{"formula": "Zn2CoZr", "sg": "#59", "xc": "r²SCAN", "Zr 4d orbital occupancy per atom": 3.4, "occupied Zr 4d band centre relative to E_F [eV]": -1.93, "Co 3d orbital occupancy per atom": 7.9, "occupied Co 3d band centre relative to E_F [eV]": -1.94, "Zn 3d orbital occupancy per atom": 9.9, "occupied Zn 3d band centre relative to E_F [eV]": -7.43}
{"formula": "U3CeTl4S12", "sg": "#229", "xc": "r2SCAN+rVV10", "Tl 6s orbital occupancy per atom": 2.0, "centroid of the occupied Tl 6s PDOS (E_VBM = 0) [eV]": -4.21, "Tl 6p orbital occupancy per atom": 0.6, "Ce 5d orbital occupancy per atom": 2.2, "Ce 4f orbital occupancy per atom": 1.0, "centroid of the occupied Ce 4f PDOS (E_VBM = 0) [eV]": -1.31}
{"formula": "PbCsI2Cl", "sg": "#123", "xc": "r2SCAN+rVV10", "Cs 5p orbital occupancy per atom": 6.0, "centroid of the occupied Cs 5p PDOS (E_VBM = 0) [eV]": -8.53, "Pb 6s orbital occupancy per atom": 1.9, "centroid of the occupied Pb 6s PDOS (E_VBM = 0) [eV]": -7.33, "Pb 6p orbital occupancy per atom": 1.5, "I 5p orbital occupancy per atom": 5.4}
{"formula": "C8H9NO2S", "sg": "P-1", "xc": "r2SCAN+rVV10", "N 2p orbital occupancy per atom": 3.9, "centroid of the occupied N 2p PDOS (E_VBM = 0) [eV]": -7.90, "S 3p orbital occupancy per atom": 3.9, "centroid of the occupied S 3p PDOS (E_VBM = 0) [eV]": -2.79}
{"formula": "CuRh6Sc5", "sg": "#71", "xc": "r²SCAN", "Sc 3d orbital occupancy per atom": 1.8, "occupied Sc 3d band centre relative to E_F [eV]": -2.61, "Rh 4d orbital occupancy per atom": 8.5, "occupied Rh 4d band centre relative to E_F [eV]": -2.59, "Cu 3d orbital occupancy per atom": 9.7, "occupied Cu 3d band centre relative to E_F [eV]": -2.29}
{"formula": "AuSc3Ge3", "sg": "#12", "xc": "r²SCAN", "Ge 4p orbital occupancy per atom": 3.2, "occupied Ge 4p band centre relative to E_F [eV]": -3.37}
{"formula": "NiNb2S4", "sg": "#58", "xc": "r²SCAN", "Ni 3d orbital occupancy per atom": 8.6, "occupied Ni 3d band centre relative to E_F [eV]": -2.89, "Nb 4d orbital occupancy per atom": 4.2, "occupied Nb 4d band centre relative to E_F [eV]": -3.45, "S 3p orbital occupancy per atom": 4.5, "occupied S 3p band centre relative to E_F [eV]": -4.49}
{"formula": "In2CoY5", "sg": "#55", "xc": "r²SCAN", "In 5p orbital occupancy per atom": 2.6, "occupied In 5p band centre relative to E_F [eV]": -1.63}
{"formula": "AuKCsP", "sg": "#11", "xc": "r2SCAN+rVV10", "P 3p orbital occupancy per atom": 4.5, "centroid of the occupied P 3p PDOS (E_VBM = 0) [eV]": -1.76}
{"formula": "ScCsGeS4", "sg": "#11", "xc": "r2SCAN+rVV10", "S 3p orbital occupancy per atom": 4.7, "centroid of the occupied S 3p PDOS (E_VBM = 0) [eV]": -2.18}
{"formula": "Ga4AuRh", "sg": "#74", "xc": "r²SCAN", "Ga 4p orbital occupancy per atom": 2.0, "occupied Ga 4p band centre relative to E_F [eV]": -3.83}
{"formula": "V5Cr4Ni", "sg": "P4/mmm", "xc": "r²SCAN", "V 3d orbital occupancy per atom": 3.9, "occupied V 3d band centre relative to E_F [eV]": -1.71, "Cr 3d orbital occupancy per atom": 5.2, "occupied Cr 3d band centre relative to E_F [eV]": -1.68, "Ni 3d orbital occupancy per atom": 8.7, "occupied Ni 3d band centre relative to E_F [eV]": -2.67}
{"formula": "Ga2Nb3TiC2", "sg": "#156", "xc": "r²SCAN", "Ti 3d orbital occupancy per atom": 2.8, "occupied Ti 3d band centre relative to E_F [eV]": -2.67, "Nb 4d orbital occupancy per atom": 4.1, "occupied Nb 4d band centre relative to E_F [eV]": -3.25, "Ga 4s orbital occupancy per atom": 1.1, "occupied Ga 4s band centre relative to E_F [eV]": -6.39}
{"formula": "Sc2PbSe4", "sg": "#62", "xc": "r2SCAN+rVV10", "Pb 6s orbital occupancy per atom": 2.0, "centroid of the occupied Pb 6s PDOS (E_VBM = 0) [eV]": -7.23, "Pb 6p orbital occupancy per atom": 1.5, "Sc 3d orbital occupancy per atom": 1.6, "Se 4p orbital occupancy per atom": 4.7, "centroid of the occupied Se 4p PDOS (E_VBM = 0) [eV]": -2.16}
{"formula": "V2WAl", "sg": "P4/mmm", "xc": "r²SCAN", "V 3d orbital occupancy per atom": 3.9, "occupied V 3d band centre relative to E_F [eV]": -1.88, "W 5d orbital occupancy per atom": 5.1, "occupied W 5d band centre relative to E_F [eV]": -2.43, "Al 3p orbital occupancy per atom": 2.5, "occupied Al 3p band centre relative to E_F [eV]": -3.08}
{"formula": "C11H9F2NO2", "sg": "#2", "xc": "r2SCAN+rVV10", "C 2p orbital occupancy per atom": 2.6, "centroid of the occupied C 2p PDOS (E_VBM = 0) [eV]": -5.36, "H 1s orbital occupancy per atom": 0.7, "centroid of the occupied H 1s PDOS (E_VBM = 0) [eV]": -6.32, "O 2p orbital occupancy per atom": 4.4, "centroid of the occupied O 2p PDOS (E_VBM = 0) [eV]": -4.64}